Calculated properties

## Al3PtNb2 (Cmmm, No. 65), (001) biaxial strain, ε = +1%
DFT (r2SCAN) results
largest Pt–ligand distance in the first coordination shell: 2.960 Å
(001) out-of-plane strain: -1.129 %

## PtNb2Ta2 (Cm, No. 8), +2.4% uniaxial deformation along [010]
DFT (r2SCAN) results
largest Pt–ligand distance in the first coordination shell: 3.482 Å
mean strain normal to the load axis: -0.849 %

## B19 PtV, +1.5% uniaxial deformation along [001]
DFT (r2SCAN) results
largest Pt–ligand distance in the first coordination shell: 2.820 Å
mean strain normal to the load axis: -0.373 %

## Pb2PtCaO6 (Cmmm, No. 65)
DFT (r2SCAN) results
largest Pt–ligand distance in the first coordination shell: 1.990 Å

## Au5Pt (C2/m, No. 12), P = 4 GPa
DFT (r2SCAN) results
largest Pt–ligand distance in the first coordination shell: 2.919 Å
volume change: -2.228 %

## Zn2Pt2IrNiTa2 (C222, No. 21), (001) biaxial strain, ε = +1.6%
DFT (r2SCAN) results
largest Pt–ligand distance in the first coordination shell: 2.857 Å
(001) out-of-plane strain: -1.305 %

## Pt5Rh (Cmmm, No. 65), (010) biaxial strain, ε = -1.5%
DFT (r2SCAN) results
largest Pt–ligand distance in the first coordination shell: 2.809 Å
(010) out-of-plane strain: 1.955 %

## Ni10PtFe (C2/m, No. 12), -1.6% uniaxial deformation along [010]
DFT (r2SCAN) results
largest Pt–ligand distance in the first coordination shell: 2.551 Å
mean strain normal to the load axis: 0.621 %

## PtMo3Nb4 (Pmmm, No. 47), (001) biaxial strain, ε = +4.5%
DFT (r2SCAN) results
largest Pt–ligand distance in the first coordination shell: 3.407 Å
(001) out-of-plane strain: -4.436 %

## PtLi2O3 (C2/m, No. 12), +2.25% uniaxial deformation along [100]
DFT (r2SCAN) results
largest Pt–ligand distance in the first coordination shell: 2.038 Å
mean strain normal to the load axis: -0.644 %

## Pt2W (Immm, No. 71), P = 4 GPa
DFT (r2SCAN) results
largest Pt–ligand distance in the first coordination shell: 2.800 Å
volume change: -1.230 %

## PdPtSe4 (C2/m, No. 12), (100) biaxial strain, ε = +0.75%
r²SCAN+D3(BJ) results
largest Pt–ligand distance in the first coordination shell: 2.520 Å
(100) out-of-plane strain: -1.169 %

## Rh3PtGa2 (P2/m), +1% biaxial strain in the (001) plane
DFT (r2SCAN) results
largest Pt–ligand distance in the first coordination shell: 2.880 Å
(001) out-of-plane strain: -0.830 %

## MnP-type PtGe (Pnma), +1.5% biaxial strain in the (001) plane
DFT (r2SCAN) results
largest Pt–ligand distance in the first coordination shell: 3.010 Å
(001) out-of-plane strain: -1.502 %

## Cu3PtRh2 (Amm2, No. 38)
DFT (r2SCAN) results
largest Pt–ligand distance in the first coordination shell: 2.680 Å

## PtSBr2 (P2_1/m, No. 11), (100) biaxial strain, ε = +1%
r²SCAN+rVV10 results
largest Pt–ligand distance in the first coordination shell: 2.502 Å
(100) out-of-plane strain: -1.213 %